First-principles data

formula	space group	case	functional	remark	result	lab value
orthorhombic Li₂Ag₂TiS₄	No. 21	-	DFT-r2SCAN	-	formation enthalpy -0.93 eV atom⁻¹	-
CuTl3Sb2Te2	P-4m2	-	rev-vdW-DF2	-	D(E) averaged from about 0.2 eV below to about 0.2 eV above E_F 0.202 states/eV per atom	-
orthorhombic Sr₂Pd₂Ag	No. 71	+0.75% shear strain between [010] and [100]	MACE-MPA-0 (machine-learned potential)	-	lowest optical phonon frequency at Γ (imaginary shown as negative) 64.56 cm⁻¹	-
rhombohedral V₃Mo₃Au₂	No. 155	-	PET-OMat-S (machine-learned potential)	-	cell volume per atom 15.2 A^3/atom	-
AgHS	Aem2	-	PET-OMat-S+D3(BJ) (machine-learned potential)	without LO-TO splitting	highest optical phonon frequency at Γ 2377 cm⁻¹	-
tetragonal gallium vanadate	No. 88	-	PET-MAD-S 1.6 (machine-learned potential)	-	cell volume per atom 12.3 A^3/atom	-
TiV4Mo3	P4/mmm	-	PBEsol+SOC	-	D(E) averaged from about 0.2 eV below to about 0.2 eV above E_F 1.312 states/eV per atom	-
NbPt2	Immm	-	r2SCAN+SOC	-	D(E) averaged from about 0.2 eV below to about 0.2 eV above E_F 0.530 states/eV per atom; ⟨v_F⟩ 6.102 10⁵ m/s	-
V2Pt3Pd	Pmm2	-	DFT-HSE06	-	formation enthalpy -0.58 eV atom⁻¹	-
orthorhombic Sr₃PbO₄	No. 38	+4.5% biaxial strain in the (100) plane, other dimensions held	DFT-HSE06	-	computed minimum direct band gap 2.957 eV	-
anti-CdI2-type dititanium oxide	-	+3% shear strain between [11-20] and [1-100]	BEEF-vdW	-	D(E) averaged from about 0.2 eV below to about 0.2 eV above E_F 0.359 states/eV per atom; ⟨v_F⟩ 3.711 10⁵ m/s; total energy per atom referenced to zero strain 3.968 meV per atom; shear stress 3.466 GPa	-
ScSbSe	I4/mmm	-	SOGGA11	-	elastic stiffness constant C44 20.38 GPa; ν_VRH 0.311; polycrystalline longitudinal elastic wave velocity v_l 4.501 km s⁻¹; speed of sound (shear waves, polycrystal) 2.358 km s⁻¹; Debye temperature derived from elastic moduli 275.0 K	-
LaAu2AgGa2	P-3m1	-	MACE-MPA-0 (machine-learned potential)	without LO-TO splitting	highest optical phonon frequency at Γ 155 cm⁻¹	-
orthorhombic V₂GeSn	No. 25	-	DFT-PBEsol	-	D(E) averaged from about 0.2 eV below to about 0.2 eV above E_F 0.765 states/eV per atom	-
tetragonal NaIn₃Sb₂Te₂	No. 115	-	DFT-PBEsol	-	cell volume per atom 36.3 A^3/atom	-
monoclinic PdGeS₄	No. 10	-	rVV10	without LO-TO splitting	highest optical phonon frequency at Γ 334 cm⁻¹	-
orthorhombic Hg₂Zn₃S₄Se	No. 44	-	DFT-PBEsol	-	cell volume per atom 22.1 A^3/atom	-
TiNbMoZn	P4mm	-	N12	-	lowest optical phonon frequency at Γ (imaginary shown as negative) 126.8 cm⁻¹	-
rhombohedral aluminum carbide	-	+0.75% biaxial strain in the (11-20) plane	SCAN+rVV10	-	computed bandgap 1.55 eV	unstrained Al4C3 (R-3m): band gap = 3.0 eV (approximate value)
orthorhombic MnFe₂	No. 63	-2.4% biaxial strain in the (100) plane	PET-OMat-S (machine-learned potential)	without LO-TO splitting	highest optical phonon frequency at Γ 332 cm⁻¹	-
monoclinic Cs₃KRb₂Au₃Cl₃	No. 8	-	DFT-r2SCAN	-	average distance from Rb to its 6 nearest neighbors 3.406 Å; average distance from K to its 6 nearest neighbors 3.318 Å	-
monoclinic BaCaN₄	No. 5	-	DFT-r2SCAN	-	cell volume per atom 15.5 A^3/atom	-
tetragonal MgCdSi₂P₄	No. 82	-	DFT-PBEsol	-	one-third of the trace of the high-frequency dielectric tensor 9.947; n_avg (long-wavelength limit, mean over directions) 3.154	-
rhombohedral Sn₇S₂Se₂Te₃	No. 166	-	PET-OMat-S (machine-learned potential)	-	formation enthalpy -0.36 eV atom⁻¹	-
tetragonal Sn₂CuIn	No. 123	-	DFT-HSE06	-	computed bandgap 0.00 eV	-
orthorhombic TaMoCo₂	No. 65	-	r2SCAN-L	-	cell volume per atom 13.4 A^3/atom	-
orthorhombic Mn₂CoB₂	No. 65	-	MGGAC	-	computed bandgap 0.00 eV	-
tetragonal copper indium telluride	No. 122	-2% uniaxial strain along [100]	DFT-PBEsol	-	lowest optical phonon frequency at Γ (imaginary shown as negative) 47.59 cm⁻¹	-
tetragonal Cs₂PoBrCl₅	No. 107	-	DFT-r2SCAN	without LO-TO splitting	highest optical phonon frequency at Γ 276 cm⁻¹	-
L12 ZrRh₃	No. 221	-	DFT-PBEsol	-	lowest optical phonon frequency at Γ (imaginary shown as negative) 158.0 cm⁻¹	-
Nb6Cr	C2/m	-0.5% uniaxial strain along [100]	DFT-PBEsol	without LO-TO splitting	highest optical phonon frequency at Γ 236 cm⁻¹	-
tetragonal Zr₄Ta₄CuAu₃	No. 107	-	DFT-PBEsol	-	bulk elastic modulus 161 GPa	-